{"compound": "rhombohedral Ca3Pd8Zn", "space_group": "R3m", "method": "r2SCAN", "hyperbolic spectral bandwidth Δ(ħω) [eV]": 0.00, "avg. Im ε_inter for λ from 800 to 2500 nm": 45}
{"compound": "tetragonal ScRh2Pt", "space_group": "P4/mmm", "method": "r2SCAN", "hyperbolic spectral bandwidth Δ(ħω) [eV]": 0.00, "avg. Im ε_inter for λ from 800 to 2500 nm": 45}
{"compound": "monoclinic Ni3Al5", "space_group": "C2/c", "method": "r2SCAN", "hyperbolic spectral bandwidth Δ(ħω) [eV]": 0.00, "avg. Im ε_inter for λ from 800 to 2500 nm": 32}
{"compound": "orthorhombic Ba2RhPtIn4", "space_group": "Amm2", "method": "r2SCAN", "hyperbolic spectral bandwidth Δ(ħω) [eV]": 0.00, "avg. Im ε_inter for λ from 800 to 2500 nm": 32}
{"compound": "orthorhombic Zr3Rh2Pd", "space_group": "Cmmm", "method": "r2SCAN", "hyperbolic spectral bandwidth Δ(ħω) [eV]": 0.00, "avg. Im ε_inter for λ from 800 to 2500 nm": 30}
{"compound": "hexagonal Ti2NiZn3", "space_group": "P6/mmm", "method": "r2SCAN", "hyperbolic spectral bandwidth Δ(ħω) [eV]": 0.00, "avg. Im ε_inter for λ from 800 to 2500 nm": 37}
{"compound": "orthorhombic Ta5Ga", "space_group": "Cmmm", "method": "r2SCAN", "hyperbolic spectral bandwidth Δ(ħω) [eV]": 0.00, "avg. Im ε_inter for λ from 800 to 2500 nm": 47}
{"compound": "NiPtO2", "space_group": "R-3m", "method": "r2SCAN+U", "hyperbolic spectral bandwidth Δ(ħω) [eV]": 0.00, "avg. Im ε_inter for λ from 800 to 2500 nm": 11}
{"compound": "AgGa3Al6", "space_group": "Cmc21", "method": "r2SCAN", "hyperbolic spectral bandwidth Δ(ħω) [eV]": 0.00, "avg. Im ε_inter for λ from 800 to 2500 nm": 126}
{"compound": "hexagonal NiZn2Al6", "space_group": "P-62m", "method": "r2SCAN", "hyperbolic spectral bandwidth Δ(ħω) [eV]": 0.00, "avg. Im ε_inter for λ from 800 to 2500 nm": 45}
{"compound": "orthorhombic Sc2ZrRu2", "space_group": "Cmmm", "method": "r2SCAN", "hyperbolic spectral bandwidth Δ(ħω) [eV]": 0.00, "avg. Im ε_inter for λ from 800 to 2500 nm": 19}
{"compound": "HgSb2", "space_group": "I41/amd", "method": "r2SCAN+rVV10", "hyperbolic spectral bandwidth Δ(ħω) [eV]": 0.00, "avg. Im ε_inter for λ from 800 to 2500 nm": 68}